DFT results

m-Hf0.5Zr0.5O2 (P21/c), polar-phase (101) in-plane lattice, ε_∥ = +3%, this phase in its lowest-energy epitaxial orientation, single quasirandom Hf16Zr16O64 supercell | r2SCAN+rVV10 (remark: not checked against measurements) | ΔE vs. polar Pca21 film: -54.6 meV per formula unit